Calculated properties

1. Hf2Si (I4/mcm), (321) surface: DFT-LDA surface energy 2.62 J/m²
2. Mg36MnIr17 (P4/mmm): r2SCAN meta-GGA volume 16.7 Å³ per atom